{"compound": "Ca3Sn", "space_group": "#194", "system": "neutral interstitial tin (Sn_i), supercell size: 24 atoms", "method": "GGA-PBEsol", "density of states within about 0.4 eV of the Fermi level [states/eV per atom]": 0.437}
{"compound": "CdHg2Te5Zn2", "space_group": "#160", "method": "r²SCAN", "computed band gap [eV]": 0.46}
{"compound": "Ni5Si3", "space_group": "P63/mcm", "system": "neutral Si vacancy, 32-atom cell", "method": "r²SCAN", "mean outward shift of the defect site's first shell of neighbours [Å]": 0.007, "largest shift of a host atom [Å]": 0.132}
{"compound": "SrMn2C2", "space_group": "I4/mmm", "method": "PBEsol+DMFT", "computed band gap [eV]": 0.00}
{"compound": "Au2La3Mg3Pd(10-10) slab", "space_group": "#189", "system": "20.1 Å thick layer", "method": "r²SCAN", "work function [eV]": 2.85}
{"compound": "Au3BiIn2(010) slab", "space_group": "#63", "system": "11.5 Å thick layer", "method": "GGA-PBEsol", "work function [eV]": 4.09}
{"compound": "Ag2S2SnTe", "space_group": "#36", "method": "HSE", "volume [Å³ per atom]": 27.6}
{"compound": "Ru2Ir2CuAl3", "space_group": "R-3m", "method": "PET-OMat-S (machine-learned potential)", "formation energy [eV per atom]": -0.54}
{"compound": "BiTiZn", "system": "(001) film, thickness ≈ 14 Å, indexed as {001} in the underlying tetragonal cell, Sn substituted for the outermost Bi", "method": "GGA-PBEsol", "density of states within about 0.2 eV of the Fermi level [states/eV per atom]": 0.631}
{"compound": "BIn2Sb3(100) slab", "space_group": "#119", "system": "6.4 Å thick layer", "method": "GGA-PBEsol", "surface energy [J/m²]": 0.47}
{"compound": "Ir2PdSi2(100) slab", "space_group": "#127", "system": "7.0 Å thick layer", "method": "mBEEF", "computed band gap [eV]": 0.00}
{"compound": "Ti2Ru2NiAl", "space_group": "P3m1", "system": "neutral Ru vacancy (next to 3 Al, 3 Ni, 3 Ru and 5 Ti), 36-atom cell, from the pure elements", "method": "GGA-PBEsol", "formation energy [eV]": 1.56}
{"compound": "BiO7SbTe2", "space_group": "#5", "method": "GGA-PBEsol", "remark": "doubtful", "hole mass (harmonic mean over directions) [m_e]": 1.770}
{"compound": "ordered ScSe0.5S0.5", "space_group": "#194", "system": "neutral vacant selenium site (Vac_Se), relative to the pure elements, supercell of 32 atoms", "method": "GGA-PBEsol", "formation energy [eV]": 4.18}
{"compound": "CdLi2O4Si", "space_group": "#31", "system": "indium incorporated on the silicon sublattice (In_Si), sublattice concentration 1/4", "method": "N12-SX", "computed widest gap near the Fermi level [eV]": 3.127, "computed gap between filled and empty levels [eV]": 0.820, "net spin moment of the cell [μB]": 1, "largest spin moment on one atom [μB]": 0.415}
{"compound": "silver(II) hexafluoroantimonate", "space_group": "#2", "method": "LDA", "density of states within about 0.4 eV of the Fermi level [states/eV per atom]": 0.277}
{"compound": "Cu3O4Ti", "space_group": "#10", "system": "neutral vacant copper site (Vac_Cu) (site 1 of 3), supercell size: 32 atoms", "method": "r²SCANh", "net spin moment of the cell [μB]": 3, "largest spin moment on one atom [μB]": 0.706}
{"compound": "S4SnTi(110) slab", "space_group": "#74", "system": "5.0 Å thick layer", "method": "r²SCAN", "mean distance to the nearest neighbour [Å]": 2.349, "distance between the film's outermost nuclei [Å]": 3.339, "shortest distance between two atoms [Å]": 2.258}
{"compound": "InSTe", "space_group": "#63", "system": "bismuth incorporated on the tellurium sublattice (Bi_Te), sublattice concentration 1/12", "method": "r²SCAN", "density of states within about 0.4 eV of the Fermi level [states/eV per atom]": 0.173}
{"compound": "monoclinic Ba2BiO6Ta", "system": "ruthenium incorporated on the tantalum sublattice (Ru_Ta), sublattice concentration 1/4", "method": "r²SCAN", "remark": "doubtful", "largest spin moment on one atom [μB]": 1.825}
{"compound": "Y2FeIr4P3", "space_group": "C222", "system": "Ru substituting for Ir (site 2 of 3), 1 in 12", "method": "r²SCAN", "lattice constant a [Å]": 5.720, "lattice constant b [Å]": 5.720, "lattice constant c [Å]": 9.800, "mean distance from the doped site to its 4 nearest neighbours [Å]": 2.387, "change in volume per atom [%]": -0.121}
{"compound": "iron trichloride", "space_group": "#1", "system": "zinc incorporated on the iron sublattice (Zn_Fe) (site 1 of 2), sublattice concentration 1/8", "method": "rVV10", "substitution energy [eV]": 0.31}
{"compound": "ordered Mn3Si1.5Ge0.5", "space_group": "#160", "method": "r²SCAN", "density of states within about 0.4 eV of the Fermi level [states/eV per atom]": 0.573, "spin polarisation near the Fermi level [%]": -44.23, "largest spin moment on one atom [μB]": 2.729, "energy of mixing from Mn3Ge2 and Mn3Si2 in the R-3m structure [meV/atom]": 2.939}
{"compound": "Br3RhTe6", "space_group": "#167", "system": "selenium incorporated on the bromine sublattice (Se_Br), sublattice concentration 1/12", "method": "r²SCAN+D3(BJ)", "substitution energy [eV]": 1.59}